First-principles data

We ran DFT (r2SCAN) on an ordinary Si-Si bond with 2 additional chlorine atoms close to the interface between SiO₂ and silicon(001), model 2 (d_int = 1.9 Å (in Si, from interface #1)) (remark: one site in one model; one charge is only metastable; the defect moves or rebonds away from this site; its rebonding leaves an atom further out short of a bond; the same calculation in HSE06 missed its lab check) and found that its +2/+1 CTL with respect to the VBM of Si is -0.47 eV.